Compound  Space group  Case  Theory  Result
orthorhombic LaNi2Ir3  Amm2  -  r²SCAN, from the Fermi surface  mean intraband plasma frequency 3.71 eV
LiNiGe  P63/mmc  (11-24) surface, no spin  r2SCAN meta-GGA  surface energy 0.84 J/m²